First-principles data

## Fr2RbScF6 (111) surface in Fm-3m
DFT-r2SCAN results
remark: perhaps lowered by a distortion
surface energy: 0.6 J/m2

## La4Fe5Ru in C2/m
DFT-r2SCAN results
density: 7.27 g/cm³
energy above competing phases: 215 meV/atom
cohesive energy: 4.44 eV/atom
states at Fermi level: 0.66 per eV per atom

## Sr7Sc2Hf4V2As2O17 in I4/mmm
DFT-r2SCAN results
density: 6.31 g/cm³
energy above competing phases: 23 meV/atom
cohesive energy: 6.40 eV/atom

## Mn2Pd3S6 in R-3m, double counting: fixed, kelvin: 600
r2SCAN+DMFT at 600 K with a fixed double counting, paramagnetic results
paramagnet's gap by DMFT: 0.0 eV
paramagnet's largest lasting local moment along one axis by DMFT: 3.80 μB
largest instantaneous local moment along one axis by DMFT: 3.96 μB

## rock-salt chromium(II) selenide in Fm-3m
DFT-r2SCAN results
formation energy: -0.7 eV/atom

## Zn4P2S in P43212
r2SCAN+rVV10 results
density: 4.54 g/cm³
energy above competing phases: 24 meV/atom
cohesive energy: 2.85 eV/atom

## Mo4Fe3Si5 in Amm2, spin-unpolarized
DFT-r2SCAN results
bulk modulus: 268 GPa

## TaPtAs (301) surface in Pnma
DFT-PBEsol results
surface energy: 1.2 J/m2

## RbBaLuSeO6 in F-43m
DFT-r2SCAN results
net magnetic moment: 0.0 μB/atom

## HfW2O6 in P4_2/mnm
DFT-r2SCAN results
calculated band gap: 0.0 eV

## scandium(III) telluride in R-3
r2SCAN+rVV10 results
net magnetic moment: 0.0 μB/atom

## CuCr4VOS7 in R3m
DFT-r2SCAN results
largest atomic moment: 2.78 μB
magnetisation: 0.67 T
lead of parallel spins over the best other order: 22 meV per magnetic atom

## Co2NiB2 in Pnnm
DFT-r2SCAN results
formation energy: -0.2 eV/atom

## ordered CuTe0.2S0.8 in P-3m1
r2SCAN+rVV10 results
formation energy: -0.2 eV/atom

## Bi2V2O7 in Cc
r2SCAN+U results
formation energy: -2.0 eV/atom

## Nb3Fe3B in Fd-3m
DFT-r2SCAN results
net magnetic moment: 0.8 μB/atom

## Nb12Mn3Ru in Pm-3m
DFT-r2SCAN results
density: 8.60 g/cm³
energy above competing phases: 71 meV/atom
cohesive energy: 5.84 eV/atom
states at Fermi level: 0.81 per eV per atom

## Mg2Fe2Tc2O9 in P-3c1
DFT-HSE06 results
calculated least direct gap: 2.74 eV
density: 5.35 g/cm³
energy above competing phases: 22 meV/atom

## Mn3CoNi2 (100) surface in C2/m
DFT-r2SCAN results
work function: 4.3 eV

## CrH3 in R-3c
r2SCAN+rVV10 results
volume: 8 Å³/atom

## CuBe4O5 in Ama2
r2SCAN+U results
density: 4.00 g/cm³
energy above competing phases: 33 meV/atom

## MnFe3B8 in Pm
DFT-r2SCAN results
formation energy: -0.1 eV/atom

## Ti2NbTc (110) surface in Fm-3m
DFT-r2SCAN results
work function: 4.3 eV

## strontium peroxide (01-3) surface in P1
DFT-r2SCAN results
remark: may be polar
surface energy: 0.4 J/m2

## K3BaNb2Mo2O12 in Fdd2, double counting: following, bands: pbesol, kelvin: 600
PBEsol+DMFT at 600 K, paramagnetic results
paramagnet's gap by DMFT: 0.0 eV
mass enhancement by DMFT: 1.37
electronic heat capacity coefficient γ by DMFT, per formula unit: 22.0 mJ/(mol K²)
paramagnet's largest lasting local moment along one axis by DMFT: 0.41 μB
largest instantaneous local moment along one axis by DMFT: 1.68 μB

## pseudobrookite-type Ga2TiO5 (011) surface
DFT-r2SCAN results
surface energy: 0.8 J/m2

## In3P2 in R-3m
r2SCAN+rVV10 results
density: 6.10 g/cm³
energy above competing phases: 124 meV/atom
cohesive energy: 3.16 eV/atom
states at Fermi level: 0.20 per eV per atom

## LaYCo4B4 in P4/mmm
DFT-r2SCAN results
density: 6.75 g/cm³
energy above competing phases: 1 meV/atom
cohesive energy: 5.65 eV/atom
states at Fermi level: 0.39 per eV per atom

## Ge2TeO6 in P-31m
DFT-r2SCAN results
formation energy: -1.5 eV/atom

## scandium monoboride in R-3m
DFT-r2SCAN results
calculated band gap: 0.0 eV

## Gd3In5O12 in P31m
DFT-r2SCAN results
formation energy: -2.5 eV/atom

## SrPrMn2As2N in I4mm
DFT-r2SCAN results
spin polarisation of a current along its best direction: 12 %
largest altermagnetic splitting: 1.56 eV
mean altermagnetic splitting: 0.420 eV
lead of the best altermagnetic order over the best other: 4.0 meV per magnetic atom